Simulation summary

When the N-Ti pair (N(i)–Ti(Hf)) in monoclinic HfO2 (charge 0, spin 1/2, about C1 symmetry, nucleus: Ti with 7 O at 1.94 to 2.54 Å and 1 N at 2.04 Å, part of the defect, 2.04 Å from the atom with the most spin) is calculated with PBEsol on HSE06 geometries (remark: transition-metal guests' couplings missed their lab check; this charge is never the stable one; the orbital term is left out, and may be large), the axial component of the ⁴⁷Ti hyperfine tensor, (A∥ − a_iso)/2 is -0.29 MHz.
When a Tc dopant on an Al site (Tc(Al)) in wurtzite AlN [No. 186] (M_tot = 2 μ_B at q = +2, M_tot = 1 μ_B at q = +1) is calculated with HISS (remark: such values missed their lab check), the spectral width of the emission at T = 0 K (e⁻ capture, initial q = +2) is 0.51 eV and the PL band width W(0 K) for hole capture by the +1 state is 0.51 eV.
We ran HSE on a Ta dopant on a Si site (Ta(Si)) in 4H-SiC [No. 186] (4H polytype, charge 0, spin 1/2, on the quasi-cubic site of Si, about C1 symmetry, nucleus: C with 3 Si at 1.85 to 1.86 Å and 1 Ta at 2.08 Å, 2.08 Å from the atom with the most spin) (remark: not fully relaxed) and found that its ¹³C Fermi contact term a is -9.71 MHz, its b(¹³C) (where A∥ = a + 2b) is 2.33 MHz, its net spin within the atom's Voronoi cell is 0.039 electrons, its s-orbital spin population in the atom's PAW sphere is -0.001 electrons and its Np↑ − Np↓ in the atom's PAW sphere is -0.001 electrons.
When V segregated at the Σ5 (310)[001] symmetric tilt grain boundary in fcc Cu (solute coverage of one atom per 0.81 nm²) is calculated with GGA-PBEsol (remark: only its sign in r2SCAN was checked against measurements), the ΔW_sep per solute atom (Rice-Wang), solute at the most stable site of either fracture surface, negative for embrittlement is 0.31 eV.
When the third intermediate in the aqueous cleavage of the Si-O bond of Si(NH2)3-OSiH3 (a cluster model of silicon oxynitride) by HF with HCl (3 further explicit waters, etchant at 1 mol/L, its parts already together, associative path; at this point: adduct) is calculated with B3LYP-D4/C-PCM, the Si–O distance to the leaving group is 1.746 Å, the new Si–F bond length is 1.724 Å and the ∠(new ligand–central atom–leaving group) is 91 deg.
We ran G0W0@ωB97X-D3(BJ)//ωB97X-D3(BJ) on gaseous Cu(NMe2) (name: (dimethylamido)copper) (remark: not checked against measurements) and found that its binding energy of occupied level 13 counted down from the HOMO, degenerate levels counted once is 26.3 eV.
When an In atom (bonded to 6 O at 2.07 to 2.44 Å) in a-In-Ga-O (cation ratio In:Ga = 1:5) (defect-free quenched configuration #5) is calculated with r²SCAN (remark: such values missed their lab check, which had only other elements; a learned potential made the glass), the ¹¹⁵In C_Q is 339 MHz and the EFG asymmetry parameter η is 0.88.
We ran ωB97X-D3(BJ) on the gas-phase conversion of Ti(NH2)Br3 to Ti(NH2)2Br2 via protonolysis by NH3 with release of HBr and found that its length of the first reactant's titanium–bromine bond undergoing reaction is 2.33 Å, its Mayer's bond order for the reacting titanium-bromine bond in the first-listed reactant is 1.14, its Hirshfeld atomic charge on titanium in reactant 1 is 0.39 e, its reacting H-N bond distance in reactant 2 is 1.01 Å and its BO_Mayer(H–N) of the reacting bond in reactant 2 is 1.00.
When an ordered monolayer of the thiol C11H24OS (R-SH → RS* + ½ H2, R = 11-hydroxyundecyl) on (111) face of bare silver (surface density 4.63 molecules per nm², 1 in each cell) is calculated with optB88-vdW on rev-vdW-DF2 geometries (remark: not checked against measurements; noisy by about 0.05 eV), the WF of the uncoated surface is 4.80 eV.
When V_O + H near the interface of a-HfO2 on a-Al2O3 (1.9 Å from interface 1 on the amorphous Al2O3 side) is calculated with HSE (remark: one site in one model), the net spin moment of the cell at charge +1 is 0.00 μ_B, the d_min of the H atom (bond to Al, q = +1) is 1.649 Å and the IAO charge of the H atom, charge state +1 is -0.27 e.
When Ir(CH2CHCHCH2)Cp adsorbed on Ir(211) precovered with 7.7 O per nm² (1.82 nm² cell) is calculated with RPBE//rev-vdW-DF2 (remark: the same calculation in rev-vdW-DF2 missed its lab check on clean surfaces), the formation energy (against Ir(CH2CHCHCH2)Cp(g)) is 0.57 eV and the ΔΔE_ads vs. clean surface (positive = weaker binding) is 2.41 eV.
When the ligand transfer F* + Al(CH3)2(OCH3) → OCH3* + AlF(CH3)2, which hands OCH3 to a top Si atom (originally bonded to 3 O and 1 F) on α-cristobalite SiO2(101) with an F coverage of 4.9 nm⁻² (1.63 nm² surface cell) is calculated with rev-vdW-DF2//r2SCAN+rVV10 (remark: r2SCAN+rVV10 missed its lab check on barriers; no saddle was found), the reaction barrier with respect to the adsorbed reactant is 0.67 eV and the max_(i<j) (Ej − Ei) along the reaction path, including desorption is 0.67 eV.